Simulation summary

| Formula | Space group | Case | Functional | Remark | Result |
|---|---|---|---|---|---|
| Rb2PdBr2ClI | Amm2 | - | PBEsol | - | bulk modulus B 11 GPa |
| cubic antiperovskite Ca3SiO | - | substitutional Bi on the Si site, 1 in 7 | r²SCAN | - | cell length a 4.713 Å; ⟨dNN⟩ (dopant site, 12-fold coordination) 3.412 Å; lattice volume change on a per-atom basis 1.099 % |
| La-Y-Au compound LaY4Au5 | P4/mmm | (110)-oriented surface, 5.0 Å film | HISS | doubtful: it includes the strain energy of another functional's geometry | surface energy γ 1.00 J m-2 |
| lanthanum ruthenium selenide (La5RuSe4) | I4/m | (100)-oriented surface, 9.5 Å film | rMS-RPBEl | doubtful: it includes the strain energy of another functional's geometry | surface energy γ 0.72 J m-2 |
| Y4Au3Zn | P4/mmm | Ni substituting for Zn, 1 in 4 | HSE06 | - | substitutional energy 0.32 eV |
| Sr-Tl compound SrTl | - | slab model of the (110) surface, about 8 Å thick, with Ba for the outermost Sr | WC | - | work function φ 2.89 eV |
| Ir-Al compound Ir4Al | - | slab model of the (100) surface, about 9 Å thick ({310} on the underlying cubic axes), with Pt for the outermost Ir | r²SCAN | - | DOS within ~0.2 eV of EF 0.773 states/eV per atom |
| Ru-Co-Cu compound Ru3Co2Cu | Amm2 | - | PET-OMat-S (machine-learned potential) | - | bulk modulus B 197 GPa |